acid hydrolysis of the Si-O bond in the silicon oxynitride cluster model Si(NH₂)₂(OH)-OSiH₃ by aqueous H₃O⁺, 3 additional explicit water molecules, 1 M etchant, associative mechanism by LC-ωPBE-D3(BJ)/SMD//B3LYP-D4 (remark: this method missed its lab check; in ωB97M-V/SMD it lies below a neighboring minimum, so is no barrier from that side) -> ΔG‡(TS2, H transfer) measured from the separated reactants at 25 °C -12.0 kJ mol⁻¹
splitting of the Ge–Ge bond of the SiGe model cluster GeH(SiH₃)₂-GeH₃ with water as both reactant and solvent, direct mechanism in pure water, no adduct, 3 extra explicit H2O by r2SCAN-D4/SMD//B3LYP-D4 (remark: this method missed its lab check; in ωB97M-V/SMD it lies below a neighboring minimum, so is no barrier from that side) -> ΔG‡(TS2, H transfer) measured from the separated reactants at 25 °C 149.8 kJ mol⁻¹
H₃PO₄-assisted hydrolysis of the Si–O bond in the SiO₂ cluster model Si(OH)₃-OSi(OH)₃ in aqueous solution, 3 additional explicit water molecules, 1 M etchant, associative mechanism by LC-ωPBE-D3(BJ)/SMD//B3LYP-D4 (remark: this method missed its lab check; in ωB97M-V/SMD it lies below a neighboring minimum, so is no barrier from that side) -> ΔG‡(TS2, H transfer) measured from the separated reactants at 25 °C 74.3 kJ mol⁻¹
Si-Si scission by H2O(l) (Si model cluster: SiH(OH)₂-SiH₃), direct mechanism in pure water, no adduct, 3 extra explicit H2O by r2SCAN-D4/SMD//B3LYP-D4 (remark: this method missed its lab check; in ωB97M-V/SMD it lies below a neighboring minimum, so is no barrier from that side) -> G_rel of the 2nd TS (2 H transfers, T = 25 °C, zero at isolated reactants) 47.0 kJ mol⁻¹
acidic B–O hydrolysis by H₃O⁺(aq) in borosilicate glass modeled as the B(OH)₂–OSi(OH)₃ cluster, 1 further explicit water, etchant at 1 mol/L, associative path by r2SCAN-D4/SMD//B3LYP-D4 (remark: this method missed its lab check; in ωB97M-V/SMD it lies below a neighboring minimum, so is no barrier from that side; with so few waters the separated reactants lie too high, so the etchant seems too reactive) -> ΔG‡(TS2, H transfer) measured from the separated reactants at 25 °C 67.1 kJ mol⁻¹
Si–O bond cleavage in Si(OH)₂F-OSi(OH)₃ (a cluster model of SiO₂) by HF₂⁻ in aqueous solution, 3 additional explicit water molecules, 1 M etchant, associative mechanism by DLPNO-CCSD(T)/CBS//B3LYP-D4 plus ωB97M-V/SMD solvation (remark: this method missed its lab check; in ωB97M-V/SMD it lies below a neighboring minimum, so is no barrier from that side) -> ΔG‡(TS2, H transfer) measured from the separated reactants at 25 °C 20.8 kJ mol⁻¹
SiGe oxide etching by aqueous HF plus H₃O⁺ (cluster Ge(OH)₃-OSiH₃, Ge-O bond broken), associative mechanism, 3 additional explicit waters, preformed etchant complex at 1 mol/L by r2SCAN-D4/SMD//B3LYP-D4 (remark: this method missed its lab check; in ωB97M-V/SMD it lies below a neighboring minimum, so is no barrier from that side) -> ΔG‡(TS2, H transfer) measured from the separated reactants at 25 °C 11.9 kJ mol⁻¹
aqueous-phase reaction of HF with Si(SiH₃)₂F-SiH₃ (Si cluster model) that breaks the Si-Si bond, 3 additional explicit water molecules, 1 M etchant, associative mechanism by r2SCAN-D4/SMD//B3LYP-D4 (remark: this method missed its lab check; the vibrations don't confirm a saddle) -> G_TS2 − ΣG(isolated reactants) at 25 °C (cleavage of the Si–Si bond and transfer of H) 90.1 kJ mol⁻¹
Si–O bond-breaking reaction in the etching of SiO₂ by aqueous HF₂⁻ with NH₄⁺, modeled by the Si(OH)₂F-OSi(OH)₃ cluster, associative mechanism, 3 additional explicit waters, preformed etchant complex at 1 mol/L by r2SCAN-D4/SMD//B3LYP-D4 (remark: this method missed its lab check; in ωB97M-V/SMD it lies below a neighboring minimum, so is no barrier from that side) -> G_rel of the 2nd TS (2 H transfers, T = 25 °C, zero at isolated reactants) 25.5 kJ mol⁻¹
aqueous cleavage of the Si-O bond of SiH-O at a corner of the cage Si4O6, whose other corners bear H (a cluster model of hydrogen silsesquioxane) by HF with H3O⁺, associative mechanism, 3 additional explicit waters, preformed etchant complex at 1 mol/L by LC-ωPBE-D3(BJ)/SMD//B3LYP-D4 (remark: this method missed its lab check; in ωB97M-V/SMD it lies below a neighboring minimum, so is no barrier from that side) -> free energy of the second transition state (Si–O bond breaking and 2 hydrogen transfers) with respect to the isolated reactants at 25 °C 33.6 kJ mol⁻¹
aqueous H₂O₂/F⁻ oxidation of the Si-Ge bond in a Si(GeH₃)(OH)₂-GeH₃ cluster representing SiGe, 1 mol dm⁻³ preassociated etchant, 3 further water molecules treated explicitly, oxidation in more than one elementary step by ωB97M-V/SMD//B3LYP-D4 (remark: this method missed its lab check; the vibrations don't confirm a saddle) -> G_rel(TS2) at 25 °C (Si–Ge bond rupture, isolated reactants = 0) 20.3 kJ mol⁻¹
cleavage of the germanium–hydrogen bond by aqueous F⁻ in germanium modeled as a GeH(GeH₃)(OH)–H cluster, 3 additional explicit water molecules, 1 M etchant, associative mechanism by r2SCAN-D4/SMD//B3LYP-D4 (remark: this method missed its lab check; no saddle was found, so a constrained structure stands in for it) -> G_rel(TS2) at 25 °C (Ge–H bond rupture, isolated reactants = 0) 135.6 kJ mol⁻¹
Si–F bond breaking by H₃PO₄-assisted water attack on the Si(OSiH₃)₃–F cluster model of fluorinated SiO₂ in aqueous media, 3 additional explicit water molecules, 1 M etchant, associative mechanism by r2SCAN-D4/SMD//B3LYP-D4 (remark: this method missed its lab check; in ωB97M-V/SMD it lies below a neighboring minimum, so is no barrier from that side) -> ΔG‡(TS2, H transfer) measured from the separated reactants at 25 °C 44.0 kJ mol⁻¹
the aqueous cleavage of the Si-N bond of Si(NH2)2-NH in the ring Si(NH2)2NH(SiH2NH)2 (a cluster model of silicon nitride) by HF2⁻, 3 further explicit waters, etchant at 1 mol/L, associative path by r2SCAN-D4/SMD//B3LYP-D4 (remark: this method missed its lab check; in ωB97M-V/SMD it lies below a neighboring minimum, so is no barrier from that side) -> ΔG‡(TS2, H transfer) measured from the separated reactants at 25 °C 23.1 kJ mol⁻¹, ΔG(separated reactants → H-transfer TS3) at 25 °C 24.7 kJ mol⁻¹
wet-etch step in which F⁻(aq) cleaves the B-O bond of B(OH)F-OSi(OH)₃ (model cluster for borosilicate glass), 3 additional explicit water molecules, 1 M etchant, associative mechanism by r2SCAN-D4/SMD//B3LYP-D4 (remark: this method missed its lab check; no saddle was found, so a constrained structure stands in for it) -> G_rel(TS2) at 25 °C (B–O bond rupture, isolated reactants = 0) 53.1 kJ mol⁻¹
the aqueous cleavage of the Si-N bond of Si(NHSiH3)2(OH)-NHSiH3 (a cluster model of silicon nitride) by H2F3⁻, 3 further explicit waters, etchant at 1 mol/L, associative path by LC-ωPBE-D3(BJ)/SMD//B3LYP-D4 (remark: this method missed its lab check; in ωB97M-V/SMD it lies below a neighboring minimum, so is no barrier from that side) -> G_rel(TS2) at 25 °C (Si–N bond rupture, isolated reactants = 0) 14.5 kJ mol⁻¹
the aqueous cleavage of the Ge-O bond of GeH2(GeH3)-OH (a cluster model of germanium) by HF with H3O⁺, 3 further explicit waters, etchant at 1 mol/L, its parts already together, associative path by ωB97M-V/SMD//B3LYP-D4 (remark: this method missed its lab check; no saddle was found, so a constrained structure stands in for it) -> G_rel(TS2) at 25 °C (Ge–O bond rupture, isolated reactants = 0) 10.9 kJ mol⁻¹
aqueous Si–N bond cleavage in Si(NH₂)(OH)₂-N(SiH₃)₂ (Si3N4 cluster model) by H2O with the assistance of H₃PO₄, 3 additional explicit water molecules, 1 M etchant, associative mechanism by ωB97M-V/C-PCM//B3LYP-D4 (remark: this method missed its lab check; in ωB97M-V/SMD it lies below a neighboring minimum, so is no barrier from that side) -> ΔG‡(TS2, H transfer) measured from the separated reactants at 25 °C 5.9 kJ mol⁻¹
aqueous cleavage of the Ti-N bond of Ti(OOH)(OH)2-NHTi(OH)3 (a cluster model of titanium nitride in peroxide) by H3PO4, with 3 extra explicit water molecules and 1 M etchant, route where the new group first attaches to the metal by ωB97M-V/SMD//B3LYP-D4 (remark: this method missed its lab check; in ωB97M-V/SMD it lies below a neighboring minimum, so is no barrier from that side; includes the metal's uptake of water; the metal may hold too few waters; forms with a further bridge, which can be much lower, were left out) -> ΔG‡(TS2, H transfer) measured from the separated reactants at 25 °C 10.8 kJ mol⁻¹
combined attack of HF and H₃O⁺ on a Si(OSiH₃)₂(OH)-OH cluster representing SiO₂ with Si–O bond rupture in aqueous medium, associative mechanism, 3 additional explicit waters, preformed etchant complex at 1 mol/L by ωB97M-V/SMD//B3LYP-D4 (remark: this method missed its lab check; in ωB97M-V/SMD it lies below a neighboring minimum, so is no barrier from that side) -> ΔG‡(TS2, H transfer) measured from the separated reactants at 25 °C 42.4 kJ mol⁻¹, ΔG(separated reactants → H-transfer TS3) at 25 °C 36.5 kJ mol⁻¹, relative Gibbs energy of TS4 (hydrogen transfer, 25 °C, separated reactants taken as zero) 35.2 kJ mol⁻¹
the aqueous cleavage of the Si-H bond of SiH(SiH3)2-H (a cluster model of silicon) by NH3, 3 further explicit waters, etchant at 1 mol/L, direct path with no adduct by r2SCAN-D4/SMD//B3LYP-D4 (remark: this method missed its lab check; in ωB97M-V/SMD it lies below a neighboring minimum, so is no barrier from that side) -> ΔG‡(TS2, H transfer) measured from the separated reactants at 25 °C 138.6 kJ mol⁻¹
reaction in which water breaks the Si-Cl bond of aqueous SiCl₂(OH)-Cl, 3 additional explicit water molecules, pure water, associative mechanism by ωB97M-V/C-PCM//B3LYP-D4 (remark: this method missed its lab check; in ωB97M-V/SMD it lies below a neighboring minimum, so is no barrier from that side) -> ΔG‡(TS2, H transfer) measured from the separated reactants at 25 °C 17.5 kJ mol⁻¹
the aqueous cleavage of the Sb-O bond of Sb(OH)2-OSb(OH)2 (a cluster model of the native oxide of a III-V compound of Sb) by HF with H3O⁺, 3 further explicit waters, etchant at 1 mol/L, its parts already together, associative path by PBE0-D3(BJ)/SMD//B3LYP-D4 (remark: this method missed its lab check; in ωB97M-V/SMD it lies below a neighboring minimum, so is no barrier from that side) -> ΔG‡(TS2, H transfer) measured from the separated reactants at 25 °C -13.8 kJ mol⁻¹
aqueous cleavage of the Ge-Si bond of Ge(OSiH3)2(SiH3)-SiH3 (a cluster model of SiGe under its native oxide) by water, direct mechanism in pure water, no adduct, 3 extra explicit H2O by r2SCAN-D4/SMD//B3LYP-D4 (remark: this method missed its lab check; in ωB97M-V/SMD it lies below a neighboring minimum, so is no barrier from that side) -> G_rel of the 2nd TS (2 H transfers, T = 25 °C, zero at isolated reactants) 132.2 kJ mol⁻¹
aqueous cleavage of the Si-O bond of Si(OH)2-O in the ring Si(OH)2O(Si(OH)2O) (a cluster model of strained SiO2) by HF with H3O⁺, associative mechanism, 3 additional explicit waters, preformed etchant complex at 1 mol/L by ωB97M-V/SMD//B3LYP-D4 (remark: this method missed its lab check; a structure keeps a stray imaginary mode) -> free energy of the second transition state (Si–O bond breaking and 3 hydrogen transfers) with respect to the isolated reactants at 25 °C 6.3 kJ mol⁻¹
Si-Ge bond oxidation in SiGe (modeled as a SiH₂(OH)-GeH₃ cluster) by peracetic acid (PAA) in aqueous solution, extra explicit H2O: 3, etchant: 1 mol/L, reaction type: multistep oxidation by PBE0-D3(BJ)/SMD//B3LYP-D4 (remark: this method missed its lab check; in ωB97M-V/SMD it lies below a neighboring minimum, so is no barrier from that side) -> G_rel of the 2nd TS (2 H transfers, T = 25 °C, zero at isolated reactants) 60.2 kJ mol⁻¹
the aqueous oxidation of the Si-H bond of SiHF2-H by HO2⁻, 3 further explicit waters, etchant at 1 mol/L, multistep oxidation by PBE0-D3(BJ)/SMD//B3LYP-D4 (remark: this method missed its lab check; in ωB97M-V/SMD it lies below a neighboring minimum, so is no barrier from that side) -> G_rel of the 2nd TS (2 H transfers, T = 25 °C, zero at isolated reactants) -1.9 kJ mol⁻¹
aqueous Si–N bond cleavage in SiF₃-N(SiH₃)₂ (Si3N4 cluster model) by H2O with the assistance of NH₃, 3 additional explicit water molecules, 1 M etchant, associative mechanism by ωB97M-V/C-PCM//B3LYP-D4 (remark: this method missed its lab check; in ωB97M-V/SMD it lies below a neighboring minimum, so is no barrier from that side) -> G_rel of the 2nd TS (2 H transfers, T = 25 °C, zero at isolated reactants) 7.3 kJ mol⁻¹
Si-Si scission by H2O(l) (Si model cluster: SiH₂(OH)-Si(SiH₃)₃), direct mechanism in pure water, no adduct, 3 extra explicit H2O by ωB97M-V/C-PCM//B3LYP-D4 (remark: this method missed its lab check; in ωB97M-V/SMD it lies below a neighboring minimum, so is no barrier from that side) -> ΔG‡(TS2, H transfer) measured from the separated reactants at 25 °C 51.6 kJ mol⁻¹
aqueous cleavage of the Si-O bond of Si(OH)2-O in the ring Si(OH)2O(Si(OH)2O) (a cluster model of strained SiO2) by water (helped by H3PO4), 3 additional explicit water molecules, 1 M etchant, associative mechanism by LC-ωPBE-D3(BJ)/SMD//B3LYP-D4 (remark: this method missed its lab check; in ωB97M-V/SMD it lies below a neighboring minimum, so is no barrier from that side) -> ΔG‡(TS2, H transfer) measured from the separated reactants at 25 °C 14.2 kJ mol⁻¹, Gibbs free energy of TS3 (Si-O bond cleavage and H transfer) relative to the separated reactants at 25 °C 11.5 kJ mol⁻¹
the aqueous cleavage of the Si-O bond of Si(OH)2F-OSiH3 (a cluster model of SiO2) by acid hydrolysis with H3O⁺, 6 further explicit waters, etchant at 1 mol/L, associative path by r2SCAN-D4/SMD//B3LYP-D4 (remark: this method missed its lab check; in ωB97M-V/SMD it lies below a neighboring minimum, so is no barrier from that side; probably too high, as the hydronium must stay beside the bond) -> ΔG‡(TS2, H transfer) measured from the separated reactants at 25 °C 47.8 kJ mol⁻¹, ΔG(TS3, 2 H transfers) vs. separated reactants at 25 °C 52.2 kJ mol⁻¹
Si-O cleavage by aqueous acetic acid in a Si(OSiH₃)(OH)₂-OSiH₃ cluster representing SiO₂, 3 additional explicit water molecules, 1 M etchant, associative mechanism by r2SCAN-D4/SMD//B3LYP-D4 (remark: this method missed its lab check; in ωB97M-V/SMD it lies below a neighboring minimum, so is no barrier from that side) -> ΔG‡(TS2, H transfer) measured from the separated reactants at 25 °C 63.3 kJ mol⁻¹